DFT results

gas-phase reaction SiH2I2 → SiI2 + H2 / ωB97M-V//PBE0-D3(BJ) (remark: this method missed its lab check) / Δ‡H at 298 K (one step): 262.2 kJ/mol / one-step free-energy barrier, ΔG‡, at T = 298 K and p = 1 bar: 260 kJ/mol / one-step free-energy barrier, ΔG‡, at T = 500 K and p = 1 bar: 259 kJ/mol / one-step free-energy barrier, ΔG‡, at T = 700 K and p = 1 bar: 258 kJ/mol
otherwise H-terminated 4H-SiC(000-1) with bilayer steps, reaction SiHCl3(g) → SiHCl2* + Cl* (dissociative adsorption; SiHCl2 goes to the C atom and Cl to the Si atom) at an atom of a step's edge and a top atom bonded to it (bare Si and bare C), 2.62 nm² cell / HSE06-D3(BJ)//r2SCAN+rVV10 (remark: not checked against measurements) / adsorption energy before reaction, E(adsorbed) − E(separated): -0.65 eV / energy of the product relative to the separated reactants: -3.70 eV
bare (100) face of TiN, reaction Ru(chd)(CO)3 → C9H7O3Ru* + H* (by C-H scission, on the surface's metal atoms; Ru(chd)(CO)3 = tricarbonyl(1,3-cyclohexadiene)ruthenium) at a full inhibitor layer of bis(dimethylamino)dimethylsilane (bound by SiMe2(NMe2)2 → SiC4H12N* + C2H6N*; 1.1 per nm²), less one molecule per cell,, 1.78 nm² cell, gas at 10 Pa / transition-state theory on r2SCAN+rVV10 (remark: not checked against measurements; assumes that the H is carried off; no saddle was found; other bonds change too; the products lie above the transition state; with estimated vibrations) / log10 of net reaction events per site per second at 150 °C, disregarding competing reactions: 3.0 / log10 of net reaction events per site per second at 250 °C, disregarding competing reactions: 2.3 / log10 of net reaction events per site per second at 350 °C, disregarding competing reactions: 1.8
α-alumina in R-3c, point defect Y_Al, charge +1, spin 1/2, about C1 symmetry, nucleus: O with 4 Al at 1.84 to 1.98 Å, 2.71 Å from the atom with the most spin / PBEsol on HSE06 geometries / isotropic ¹⁷O HFCC: -1.82 MHz / A_dip(¹⁷O) (A∥ = A_iso + 2A_dip): -6.28 MHz / C_Q(¹⁷O): 2.00 MHz / net unpaired spin inside the atomic Voronoi polyhedron: 0.037 electrons
α-cristobalite SiO2(101) with 4.9 single silanols per nm², band of the C-C stretch of CH bonded to two C and Ru (mixed with the bend of CH bonded to two C and Ru; the higher in wavenumber of 2 such; one mode per cell) at the reacting site after the step O-H* + Ru(EtCp)(dmpd) → O-Ru(EtCp)* + Hdmpd (dmpd = 2,4-dimethylpentadienyl), 1.6 nm² cell / r2SCAN+rVV10 (remark: the product may have lower forms) / mean length of the bonds involved in the stretch: 1.438 Å / Cartesian force constant of the bonded pair projected onto the bond axis: 26.7 eV/Å² / weight of the assigned motion in the band: 27 %
carbon in Fd-3m, point defect As_C, charge 0, spin 1/2, about C3v symmetry, nucleus: C with 4 C at 1.54 Å, 6.13 Å from the atom with the most spin / PBEsol on HSE06 geometries (remark: the cell is far too small for this state) / A_iso(¹³C): 27.0 MHz / ¹³C anisotropic hyperfine parameter b (A∥ = a + 2b): 0.02 MHz / net unpaired spin inside the atomic Voronoi polyhedron: 0.005 electrons
H-transfer step from adsorbed Ru(CH₃) to the Ru(0001) surface, Ru(CH₃)* → Ru(CH₂)* + H* / rev-vdW-DF2 / d(C–H) at the transition state for the bond being cleaved: 1.55 Å / transition-state imaginary-mode wavenumber with immobile slab atoms, sign dropped: 894 1/cm / transition-state net Bader charge of the adsorbate: -0.18 e / ΔZPE‡ (forward): -0.12 eV
GaN in P63mc, slip by 1/3[-12-10] on (10-10), between atomic planes 1.84 Å apart / DFT (r2SCAN) / magnitude of the slip displacement vector: 3.184 Å